First-principles data

Formula, Symmetry, Method, Bulk modulus [GPa], observed
Te, No. 152, PET-MAD-S 1.6+D3(BJ) (machine-learned potential), 22, "bulk modulus = 23 GPa (298 K, isothermal)"